Calculated properties

Task: estimate the LDA result for CaMgPd2O6 (Amm2) (remark: doubtful).
Answer: directionally averaged hole effective mass (harmonic mean) 2.242 m_e

Task: estimate the AM05+U result for ZnSiO3 (Amm2) (remark: doubtful).
Answer: directionally averaged hole effective mass (harmonic mean) 1.770 m_e

Task: estimate the GGA-PBEsol result for GeHfN4Sn2 (No. 8).
Answer: directionally averaged hole effective mass (harmonic mean) 0.517 m_e, shear modulus (VRH average) 49.65 GPa, isotropic Young's modulus in the Voigt–Reuss–Hill (VRH) scheme 126.6 GPa, Poisson's ratio (Voigt–Reuss–Hill average) 0.275 and longitudinal wave speed c_L in a polycrystal 4.636 km s⁻¹

Task: estimate the r²SCAN result for ordered Mg0.4Cd0.4Hg0.2Se0.2Te0.8 (No. 8).
Answer: directionally averaged hole effective mass (harmonic mean) 0.285 m_e, largest normal-mode wavenumber at the simulation cell's Brillouin-zone center 279.4 1/cm and mixing energy relative to Cd4HgSeTe4 and Mg4HgSeTe4 in the Imm2 structure 1.652 meV atom⁻¹

Q: What does HSE12s give for AlCrH6 (No. 148)?
A: The directionally averaged hole effective mass (harmonic mean) is 0.588 m_e, the shear modulus (VRH average) is 37.59 GPa, the isotropic Young's modulus in the Voigt–Reuss–Hill (VRH) scheme is 77.05 GPa, the elastic stiffness coefficient c11 is 64.92 GPa, the elastic stiffness coefficient c12 is -17.81 GPa and the elastic stiffness coefficient c13 is 20.11 GPa.

Q: What does WC give for ordered FrBa0.5Sr0.5F3 (No. 225) (remark: doubtful)?
A: The directionally averaged hole effective mass (harmonic mean) is 1.480 m_e.

Q: What does r2SCAN+D3(BJ) give for Hf3Se5Te (R3)?
A: The directionally averaged hole effective mass (harmonic mean) is 0.258 m_e.

Q: What does TM give for BiClO2Sn (No. 107) (remark: doubtful)?
A: The directionally averaged hole effective mass (harmonic mean) is 2.659 m_e.

Task: estimate the GGA-PBEsol result for CaCdTe4Zn2 (No. 115).
Answer: directionally averaged hole effective mass (harmonic mean) 0.705 m_e

Q: What does MVS give for HgZn5Se2Te4 (P3m1)?
A: The directionally averaged hole effective mass (harmonic mean) is 0.392 m_e.

Q: What does HLE17 give for AgGeNS (No. 15) (remark: doubtful)?
A: The directionally averaged hole effective mass (harmonic mean) is 2.899 m_e.

Task: estimate the HSE result for CdCl6CsY (No. 149) (remark: doubtful).
Answer: directionally averaged hole effective mass (harmonic mean) 8.018 m_e

Task: estimate the GGA-PBEsol result for Ag2HgTe4Zr (No. 121) (remark: doubtful: the gap is so narrow that the bands may be inverted).
Answer: directionally averaged hole effective mass (harmonic mean) 0.707 m_e

Task: estimate the TASK result for AlAsGa2S3 (No. 8).
Answer: directionally averaged hole effective mass (harmonic mean) 0.582 m_e

Q: What does GGA-PBEsol give for BeMgP4Pb2 (No. 82) (remark: doubtful: the gap is so narrow that the bands may be inverted)?
A: The directionally averaged hole effective mass (harmonic mean) is 0.107 m_e.

Task: estimate the r²SCAN result for Cs3RbAu2Sb2 (Pm).
Answer: directionally averaged hole effective mass (harmonic mean) 1.274 m_e

Q: What does mBJ give for Al2BGa2P5 (No. 160)?
A: The directionally averaged hole effective mass (harmonic mean) is 0.359 m_e.

Q: What does r2SCAN+D3(BJ)-ATM give for Cs4BeAs2 (R-3m)?
A: The directionally averaged hole effective mass (harmonic mean) is 1.258 m_e.

Q: What does v2-sregTM give for HgMg5S4Te2 (No. 146)?
A: The directionally averaged hole effective mass (harmonic mean) is 0.876 m_e.

Task: estimate the rev-vdW-DF2 result for ordered Mg2Zn0.5Cd0.5As2 (No. 8) (remark: doubtful: the gap is so narrow that the bands may be inverted).
Answer: directionally averaged hole effective mass (harmonic mean) 0.332 m_e

Q: What does r²SCAN give for Cs2SnZn (No. 63)?
A: The directionally averaged hole effective mass (harmonic mean) is 0.851 m_e and the largest normal-mode wavenumber at the simulation cell's Brillouin-zone center is 234.3 1/cm.

Q: What does r2SCAN+SOC give for Ba4N2S2Sr (No. 12)?
A: The directionally averaged hole effective mass (harmonic mean) is 1.647 m_e and the mixing energy relative to Sr5N2S2 and Ba5N2S2 in the C2/m structure is 11.96 meV atom⁻¹.

Q: What does PBEsol+D3 give for F2Mg4O3 (No. 12)?
A: The directionally averaged hole effective mass (harmonic mean) is 2.485 m_e.

Task: estimate the LDA result for Sn3Si5 (I-42m).
Answer: directionally averaged hole effective mass (harmonic mean) 0.123 m_e, shear modulus (VRH average) 44.47 GPa, isotropic Young's modulus in the Voigt–Reuss–Hill (VRH) scheme 110.3 GPa, elastic stiffness coefficient c11 114.1 GPa and elastic stiffness coefficient c12 48.67 GPa